Simulation summary

Compound & Space group & System & Functional & Remark & Result \\
\hline
NbFe4Au & F-43m & - & r2SCAN+rVV10 & - & mean density of states in a window of roughly ±0.2 eV centred on E_F 0.841 states/eV per atom; spin polarization near E_F -47.88 %; highest spin moment of any atom 2.591 μ_B \\
NbTaW2Mo4 & P4/mmm & - & r2SCAN & - & mean density of states in a window of roughly ±0.2 eV centred on E_F 0.437 states/eV per atom \\
V5Pt & Cmmm & - & PBEsol & - & mean density of states in a window of roughly ±0.2 eV centred on E_F 0.851 states/eV per atom; G_VRH 80.88 GPa; VRH-averaged elastic modulus E 216.5 GPa; Poisson's ratio (Voigt–Reuss–Hill average) 0.339; longitudinal wave velocity of the polycrystalline aggregate 5.926 km/s; transverse sound velocity v_t of the polycrystalline aggregate 2.928 km/s \\
Fe3PtCo2 & Cmmm & - & LDA & - & mean density of states in a window of roughly ±0.2 eV centred on E_F 1.408 states/eV per atom; spin polarization near E_F -10.69 %; highest spin moment of any atom 2.414 μ_B \\
HfTaNbCu & F-43m & - & rSCAN & - & mean density of states in a window of roughly ±0.2 eV centred on E_F 0.782 states/eV per atom; mean magnitude of the group velocity on the Fermi surface 3.651 10⁵ m/s \\
Rb2SrIn & P4/mmm & - & LDA & doubtful & mean density of states in a window of roughly ±0.2 eV centred on E_F 1.290 states/eV per atom; mean magnitude of the group velocity on the Fermi surface 2.502 10⁵ m/s \\
YGe2 & I4/mmm & - & OFR2 & - & mean density of states in a window of roughly ±0.2 eV centred on E_F 0.349 states/eV per atom; mean magnitude of the group velocity on the Fermi surface 7.833 10⁵ m/s \\
Mo2RuRh3Si2 & I4mm & -1.6% uniaxial strain along [110] & HSE06 & - & mean density of states in a window of roughly ±0.2 eV centred on E_F 0.298 states/eV per atom \\
LaZnSi & Imma & - & HSE06 & - & mean density of states in a window of roughly ±0.2 eV centred on E_F 0.389 states/eV per atom \\
Ta4Au & Fmmm & -1% biaxial strain in the (010) plane & PBEsol & - & mean density of states in a window of roughly ±0.2 eV centred on E_F 0.900 states/eV per atom; strain energy per atom 2.113 meV per atom; ⟨σ_∥⟩ (tension positive) -2.649 GPa \\
ReB3 & R-3m & - & LAK & - & mean density of states in a window of roughly ±0.2 eV centred on E_F 0.312 states/eV per atom \\
AgAcPH & P4/nmm & - & PBEsol & - & mean density of states in a window of roughly ±0.2 eV centred on E_F 0.029 states/eV per atom; G_VRH 42.06 GPa; VRH-averaged elastic modulus E 106.8 GPa; elastic constant C11 171.0 GPa; elastic constant C12 52.37 GPa; elastic constant C13 64.57 GPa \\
Y2Ni2Te & P-6m2 & - & LDA & - & mean density of states in a window of roughly ±0.2 eV centred on E_F 1.175 states/eV per atom \\
CuIn5 & P4/mmm & - & r2SCAN & - & mean density of states in a window of roughly ±0.2 eV centred on E_F 0.420 states/eV per atom \\
Ge2Sn3 & Imma & - & r2SCAN & - & mean density of states in a window of roughly ±0.2 eV centred on E_F 0.071 states/eV per atom; G_VRH 30.48 GPa; VRH-averaged elastic modulus E 76.27 GPa; Poisson's ratio (Voigt–Reuss–Hill average) 0.251; theoretical Vickers hardness (H_v, empirical model) 4.603 GPa; longitudinal wave velocity of the polycrystalline aggregate 4.074 km/s \\
CaZnIn & I4/mmm & - & LDA & - & mean density of states in a window of roughly ±0.2 eV centred on E_F 0.464 states/eV per atom \\
LaSrMgIn & F-43m & - & LDA & - & mean density of states in a window of roughly ±0.2 eV centred on E_F 0.704 states/eV per atom; mean magnitude of the group velocity on the Fermi surface 3.026 10⁵ m/s \\
AgGeBi & P3m1 & on the lattice of AuGeBi & PBEsol & - & mean density of states in a window of roughly ±0.2 eV centred on E_F 0.448 states/eV per atom; mean magnitude of the group velocity on the Fermi surface 9.683 10⁵ m/s \\
MoNi3 & Pmmm & - & r2SCAN & - & mean density of states in a window of roughly ±0.2 eV centred on E_F 0.981 states/eV per atom; mean magnitude of the group velocity on the Fermi surface 3.041 10⁵ m/s; directionally averaged bare plasma frequency 5.343 eV; orientation-averaged ρλ product 7.480 10⁻¹⁶ Ω m² \\
ZrTa2TiB4 & Pmm2 & - & HISS+SOC & - & mean density of states in a window of roughly ±0.2 eV centred on E_F 0.254 states/eV per atom \\
WSi2C3 & Imm2 & -0.75% uniaxial strain along [001] & HSE06 & - & mean density of states in a window of roughly ±0.2 eV centred on E_F 0.225 states/eV per atom; strain energy per atom 0.513 meV per atom; σ_uniaxial (tensile > 0) -1.985 GPa \\
BAl3SbAs3 & P3m1 & - & HSE06 & - & mean density of states in a window of roughly ±0.2 eV centred on E_F 0.034 states/eV per atom \\
Sc3Rh2 & P-3m1 & - & mBEEF & - & mean density of states in a window of roughly ±0.2 eV centred on E_F 0.736 states/eV per atom \\
Zn2Ga & P-3m1 & - & r2SCAN & doubtful: the k-mesh, or the interpolation on it, may be too coarse & mean density of states in a window of roughly ±0.2 eV centred on E_F 0.240 states/eV per atom \\